Simulation summary

## CuInZrS3 in P21/m
HSE06 results
computed minimum direct band gap: 1.38 eV
computed band-gap energy (incl. SOC): 1.19 eV

## NaCa2PuBr8 in P2/m
r²SCAN+rVV10 results
energy separation to the next valence band of the same spin: 0.04 eV
E_VBM − E_VBM(opposite spin): 1.20 eV

## TaNb3Mo in P-1
r²SCAN results
formation energy: -0.07 eV/atom

## Zr3RhS in Cmcm
r²SCAN results
CIE 1976 lightness: 79
redness (a*): -2
b*: 10
CIELAB chroma: 10

## AcCmN2 in R-3m
r²SCAN results
electronic DOS at the Fermi energy: 0.045 per eV per atom

## ScIn3S6 in R3
r²SCAN shifted to the HSE06 gap results
refractive index in the long-wavelength limit: 2.72
ε∞: 7.39
n(589 nm): 3.01
optical birefringence (λ → ∞): 0.028
589 nm birefringence: 0.029
absorption threshold for vertical transitions at α = 1 μm⁻¹: 2.47 eV

## La6SbP2Se3 in C2/m
r²SCAN+rVV10 results
average Bader charge of La: 1.61 e
average Bader charge of Sb: -1.63 e
average Bader charge of P: -1.87 e
average Bader charge of Se: -1.43 e

## RbC4O2N2H3S in C2/m
r²SCAN results
effective mass mn* for electrons 10° away from the c axis: 1.2 m0
mn* at 10° to the bc-plane normal: 6.6 m0
me* along b: 28 m0